First-principles data

scalar-relativistic Hartree-Fock gives an isolated Y⁰–Zr⁰ atom pair (lowest potential curve found, separated-atom asymptote set to zero) (remark: not checked against measurements) an interaction energy (1.3 Å apart) of 60.57 eV, an interaction energy (1.4 Å apart) of 40.60 eV, an interaction energy (1.5 Å apart) of 27.28 eV, an interaction energy (1.6 Å apart) of 18.24 eV, an interaction energy (1.8 Å apart) of 8.199 eV and an interaction energy (2 Å apart) of 3.624 eV.
scalar-relativistic r2SCAN gives an isolated Fe⁰–Bi⁰ atom pair (lowest potential curve found, separated-atom asymptote set to zero) (remark: not checked against measurements; lacks spin-orbit coupling, which matters here) an interaction energy (1 Å apart) of 196.3 eV, an interaction energy (1.1 Å apart) of 127.3 eV, an interaction energy (1.2 Å apart) of 82.74 eV, an interaction energy (1.3 Å apart) of 53.98 eV, an interaction energy (1.4 Å apart) of 35.13 eV and an interaction energy (1.5 Å apart) of 22.60 eV.
scalar-relativistic LDA predicts that an isolated Tc⁰–Rh⁰ atom pair (lowest potential curve found, separated-atom asymptote set to zero) (remark: not checked against measurements) has an interaction energy (1.3 Å apart) of 34.78 eV, an interaction energy (1.4 Å apart) of 17.78 eV, an interaction energy (1.5 Å apart) of 7.555 eV, an interaction energy (1.6 Å apart) of 1.568 eV, an interaction energy (1.8 Å apart) of -3.513 eV and an interaction energy (2 Å apart) of -5.068 eV.
scalar-relativistic CCSD(T) predicts that an isolated Y⁰–Pb⁰ atom pair (lowest potential curve found, separated-atom asymptote set to zero) (remark: not checked against measurements; lacks spin-orbit coupling, which matters here) has an interaction energy (1.8 Å apart) of 12.65 eV, an interaction energy (2 Å apart) of 5.062 eV, an interaction energy (2.2 Å apart) of 1.420 eV, an interaction energy (2.4 Å apart) of -0.308 eV and an interaction energy (2.6 Å apart) of -1.294 eV.
scalar-relativistic r2SCAN predicts that an isolated Ar⁰–Pt⁰ atom pair (lowest potential curve found, separated-atom asymptote set to zero) (remark: not checked against measurements; lacks spin-orbit coupling, which matters here) has an interaction energy (1.6 Å apart) of 8.357 eV, an interaction energy (1.8 Å apart) of 2.681 eV, an interaction energy (2 Å apart) of 0.730 eV, an interaction energy (2.2 Å apart) of 0.252 eV, an interaction energy (2.4 Å apart) of 0.250 eV and an interaction energy (2.6 Å apart) of 0.055 eV.
scalar-relativistic ωB97M-V predicts that an isolated pair of neutral Co and In atoms (lowest electronic state found, relative to the separate atoms) (remark: not checked against measurements) has an interaction energy (0.7 Å apart) of 612.2 eV, an interaction energy (0.8 Å apart) of 372.2 eV, an interaction energy (0.9 Å apart) of 236.4 eV, an interaction energy (1 Å apart) of 152.3 eV, an interaction energy (1.1 Å apart) of 98.52 eV and an interaction energy (1.2 Å apart) of 63.83 eV.
scalar-relativistic MP2 predicts that an isolated Ge⁰–Ir⁰ atom pair (lowest potential curve found, separated-atom asymptote set to zero) (remark: not checked against measurements; lacks spin-orbit coupling, which matters here) has an interaction energy (1 Å apart) of 188.3 eV, an interaction energy (1.1 Å apart) of 116.9 eV, an interaction energy (1.2 Å apart) of 71.26 eV, an interaction energy (1.3 Å apart) of 42.60 eV, an interaction energy (1.4 Å apart) of 24.35 eV and an interaction energy (1.5 Å apart) of 12.69 eV.
scalar-relativistic r2SCAN predicts that an isolated Zn⁰–Y⁰ atom pair (lowest potential curve found, separated-atom asymptote set to zero) (remark: not checked against measurements) has an interaction energy (2 Å apart) of 2.492 eV, an interaction energy (2.2 Å apart) of 0.919 eV, an interaction energy (2.4 Å apart) of 0.165 eV, an interaction energy (2.6 Å apart) of -0.134 eV and an interaction energy (2.8 Å apart) of -0.269 eV.
scalar-relativistic PBE0 predicts that an isolated H⁰–Al⁰ atom pair (lowest potential curve found, separated-atom asymptote set to zero) (remark: not checked against measurements) has an interaction energy (0.6 Å apart) of 33.15 eV, an interaction energy (0.7 Å apart) of 20.87 eV, an interaction energy (0.8 Å apart) of 12.53 eV, an interaction energy (0.9 Å apart) of 6.906 eV, an interaction energy (1 Å apart) of 3.157 eV and an interaction energy (1.1 Å apart) of 0.691 eV.
scalar-relativistic r2SCAN predicts that an isolated Se⁰–Cs⁰ atom pair (lowest potential curve found, separated-atom asymptote set to zero) (remark: not checked against measurements) has an interaction energy (1.3 Å apart) of 73.75 eV, an interaction energy (1.4 Å apart) of 50.42 eV, an interaction energy (1.5 Å apart) of 34.29 eV, an interaction energy (1.6 Å apart) of 23.23 eV, an interaction energy (1.8 Å apart) of 10.17 eV and an interaction energy (2 Å apart) of 3.603 eV.
scalar-relativistic Hartree-Fock predicts that an isolated Nb⁰–Pd⁰ atom pair (lowest potential curve found, separated-atom asymptote set to zero) (remark: not checked against measurements) has an interaction energy (1.3 Å apart) of 46.71 eV, an interaction energy (1.4 Å apart) of 29.27 eV, an interaction energy (1.5 Å apart) of 18.42 eV, an interaction energy (1.6 Å apart) of 11.71 eV, an interaction energy (1.8 Å apart) of 4.938 eV and an interaction energy (2 Å apart) of 1.877 eV.
scalar-relativistic Hartree-Fock gives an isolated Ar⁰–Cd⁰ atom pair (lowest potential curve found, separated-atom asymptote set to zero) (remark: not checked against measurements) an interaction energy (2.2 Å apart) of 2.517 eV, an interaction energy (2.4 Å apart) of 1.512 eV, an interaction energy (2.6 Å apart) of 0.937 eV, an interaction energy (2.8 Å apart) of 0.591 eV, an interaction energy (3 Å apart) of 0.375 eV and an interaction energy (3.25 Å apart) of 0.212 eV.
scalar-relativistic r2SCAN predicts that an isolated pair of neutral He and Ti atoms (lowest electronic state found, relative to the separate atoms) (remark: not checked against measurements) has an interaction energy (0.05 Å apart) of 8932.0 eV, an interaction energy (0.07 Å apart) of 5683.4 eV, an interaction energy (0.1 Å apart) of 3380.9 eV, an interaction energy (0.125 Å apart) of 2392.5 eV, an interaction energy (0.15 Å apart) of 1783.6 eV and an interaction energy (0.2 Å apart) of 1092.8 eV.
scalar-relativistic r2SCAN gives an isolated P⁰–K⁰ atom pair (lowest potential curve found, separated-atom asymptote set to zero) (remark: not checked against measurements) an interaction energy (0.45 Å apart) of 924.2 eV, an interaction energy (0.5 Å apart) of 691.4 eV, an interaction energy (0.6 Å apart) of 418.4 eV, an interaction energy (0.7 Å apart) of 275.5 eV, an interaction energy (0.8 Å apart) of 188.0 eV and an interaction energy (0.9 Å apart) of 127.6 eV.
scalar-relativistic r2SCAN gives an isolated Rb⁰–Sb⁰ atom pair (lowest potential curve found, separated-atom asymptote set to zero) (remark: not checked against measurements) an interaction energy (1.3 Å apart) of 75.42 eV, an interaction energy (1.4 Å apart) of 52.41 eV, an interaction energy (1.5 Å apart) of 36.42 eV, an interaction energy (1.6 Å apart) of 25.32 eV, an interaction energy (1.8 Å apart) of 12.30 eV and an interaction energy (2 Å apart) of 6.034 eV.
scalar-relativistic LDA predicts that an isolated B⁰–Ba⁰ atom pair (lowest potential curve found, separated-atom asymptote set to zero) (remark: not checked against measurements) has an interaction energy (1.6 Å apart) of 3.532 eV, an interaction energy (1.8 Å apart) of 0.445 eV, an interaction energy (2 Å apart) of -0.990 eV and an interaction energy (2.2 Å apart) of -1.852 eV.
scalar-relativistic ωB97M-V gives an isolated F⁰–Sn⁰ atom pair (lowest potential curve found, separated-atom asymptote set to zero) (remark: not checked against measurements) an interaction energy (0.2 Å apart) of 8315.3 eV, an interaction energy (0.25 Å apart) of 5119.9 eV, an interaction energy (0.3 Å apart) of 3361.5 eV, an interaction energy (0.35 Å apart) of 2336.4 eV, an interaction energy (0.4 Å apart) of 1684.7 eV and an interaction energy (0.45 Å apart) of 1228.1 eV.
scalar-relativistic r2SCAN gives an isolated Sr⁰–Rh⁰ atom pair (lowest potential curve found, separated-atom asymptote set to zero) (remark: not checked against measurements) an interaction energy (0.7 Å apart) of 840.3 eV, an interaction energy (0.8 Å apart) of 512.5 eV, an interaction energy (0.9 Å apart) of 309.0 eV, an interaction energy (1 Å apart) of 186.3 eV, an interaction energy (1.1 Å apart) of 113.3 eV and an interaction energy (1.2 Å apart) of 69.20 eV.
scalar-relativistic Hartree-Fock predicts that an isolated pair of neutral Ir and Bi atoms (lowest electronic state found, relative to the separate atoms) (remark: not checked against measurements) has an interaction energy (1 Å apart) of 393.1 eV and an interaction energy (1.1 Å apart) of 254.3 eV.
scalar-relativistic r2SCAN gives an isolated Tc⁰–In⁰ atom pair (lowest potential curve found, separated-atom asymptote set to zero) (remark: not checked against measurements; r2SCAN's free Tc atom has a configuration that isn't the lowest in CCSD(T)) an interaction energy (1.1 Å apart) of 150.3 eV, an interaction energy (1.2 Å apart) of 99.49 eV, an interaction energy (1.3 Å apart) of 66.11 eV, an interaction energy (1.4 Å apart) of 44.11 eV, an interaction energy (1.5 Å apart) of 29.11 eV and an interaction energy (1.6 Å apart) of 18.91 eV.
scalar-relativistic ωB97M-V predicts that an isolated Li⁰–B⁰ atom pair (lowest potential curve found, separated-atom asymptote set to zero) (remark: not checked against measurements) has an interaction energy (1.2 Å apart) of 3.569 eV, an interaction energy (1.3 Å apart) of 2.091 eV, an interaction energy (1.4 Å apart) of 1.009 eV, an interaction energy (1.5 Å apart) of 0.247 eV, an interaction energy (1.6 Å apart) of -0.266 eV and an interaction energy (1.8 Å apart) of -0.894 eV.
scalar-relativistic r2SCAN predicts that an isolated Ga⁰–Se⁰ atom pair (lowest potential curve found, separated-atom asymptote set to zero) (remark: not checked against measurements) has an interaction energy (1.2 Å apart) of 42.03 eV, an interaction energy (1.3 Å apart) of 25.89 eV, an interaction energy (1.4 Å apart) of 15.25 eV, an interaction energy (1.5 Å apart) of 8.184 eV, an interaction energy (1.6 Å apart) of 3.517 eV and an interaction energy (1.8 Å apart) of -1.406 eV.
scalar-relativistic PBE0 predicts that an isolated P⁰–Cr⁰ atom pair (lowest potential curve found, separated-atom asymptote set to zero) (remark: not checked against measurements) has an interaction energy (1.1 Å apart) of 40.22 eV, an interaction energy (1.2 Å apart) of 25.58 eV, an interaction energy (1.3 Å apart) of 16.06 eV, an interaction energy (1.4 Å apart) of 9.610 eV, an interaction energy (1.5 Å apart) of 5.248 eV and an interaction energy (1.6 Å apart) of 2.345 eV.
scalar-relativistic LDA predicts that an isolated Si⁰–Cl⁰ atom pair (lowest potential curve found, separated-atom asymptote set to zero) (remark: not checked against measurements) has an interaction energy (1.5 Å apart) of 1.520 eV, an interaction energy (1.6 Å apart) of -1.513 eV and an interaction energy (1.8 Å apart) of -4.415 eV.
scalar-relativistic CCSD(T) predicts that an isolated pair of neutral Al and Xe atoms (lowest electronic state found, relative to the separate atoms) (remark: not checked against measurements) has an interaction energy (1.2 Å apart) of 68.03 eV, an interaction energy (1.3 Å apart) of 49.29 eV, an interaction energy (1.4 Å apart) of 35.62 eV, an interaction energy (1.5 Å apart) of 25.61 eV, an interaction energy (1.6 Å apart) of 18.36 eV and an interaction energy (1.8 Å apart) of 9.434 eV.
scalar-relativistic PBE0 predicts that an isolated pair of neutral Ti and Re atoms (lowest electronic state found, relative to the separate atoms) (remark: not checked against measurements) has an interaction energy (0.7 Å apart) of 652.1 eV, an interaction energy (0.8 Å apart) of 370.8 eV and an interaction energy (0.9 Å apart) of 214.2 eV.
scalar-relativistic LDA gives an isolated Ne⁰–Se⁰ atom pair (lowest potential curve found, separated-atom asymptote set to zero) (remark: not checked against measurements) an interaction energy (1 Å apart) of 50.09 eV, an interaction energy (1.1 Å apart) of 30.65 eV, an interaction energy (1.2 Å apart) of 19.11 eV, an interaction energy (1.3 Å apart) of 12.14 eV, an interaction energy (1.4 Å apart) of 7.852 eV and an interaction energy (1.5 Å apart) of 5.185 eV.
scalar-relativistic MP2 predicts that an isolated B⁰–Ti⁰ atom pair (lowest potential curve found, separated-atom asymptote set to zero) (remark: not checked against measurements) has an interaction energy (0.1 Å apart) of 8160.6 eV, an interaction energy (0.125 Å apart) of 5738.9 eV, an interaction energy (0.15 Å apart) of 4244.2 eV, an interaction energy (0.2 Å apart) of 2523.8 eV, an interaction energy (0.25 Å apart) of 1593.2 eV and an interaction energy (0.3 Å apart) of 1051.6 eV.
scalar-relativistic Hartree-Fock gives an isolated Li⁰–Hf⁰ atom pair (lowest potential curve found, separated-atom asymptote set to zero) (remark: not checked against measurements; lacks spin-orbit coupling, which matters here) an interaction energy (2.2 Å apart) of 0.654 eV and an interaction energy (2.4 Å apart) of 0.307 eV.
scalar-relativistic Hartree-Fock gives an isolated pair of neutral C and Pt atoms (lowest electronic state found, relative to the separate atoms) (remark: not checked against measurements; lacks spin-orbit coupling, which matters here) an interaction energy (0.8 Å apart) of 128.8 eV, an interaction energy (0.9 Å apart) of 72.30 eV, an interaction energy (1 Å apart) of 40.15 eV, an interaction energy (1.1 Å apart) of 21.53 eV, an interaction energy (1.2 Å apart) of 10.65 eV and an interaction energy (1.3 Å apart) of 4.366 eV.
scalar-relativistic CCSD(T) gives an isolated Al⁰–Rb⁰ atom pair (lowest potential curve found, separated-atom asymptote set to zero) (remark: not checked against measurements) an interaction energy (1.2 Å apart) of 52.04 eV, an interaction energy (1.3 Å apart) of 36.45 eV, an interaction energy (1.4 Å apart) of 25.57 eV, an interaction energy (1.5 Å apart) of 18.13 eV, an interaction energy (1.6 Å apart) of 13.01 eV and an interaction energy (1.8 Å apart) of 6.954 eV.
scalar-relativistic CCSD(T) gives an isolated Co⁰–Sn⁰ atom pair (lowest potential curve found, separated-atom asymptote set to zero) (remark: not checked against measurements; less sure, as one determinant describes the pair poorly) an interaction energy (1.2 Å apart) of 64.13 eV, an interaction energy (1.8 Å apart) of 2.725 eV, an interaction energy (2 Å apart) of -0.240 eV and an interaction energy (2.2 Å apart) of -1.281 eV.